First-principles data

Within r²SCAN+rVV10, PtMnSe4 in P2/m (remark: not the ground state) is found to have a density of 7.387 g/cc, an average nearest-neighbor distance of 2.506 angstrom, a lattice parameter a of 5.506 angstrom, a lattice parameter b of 3.663 angstrom, a lattice parameter c of 6.308 angstrom and an angle between the a and c axes of the conventional cell of 90.45 °.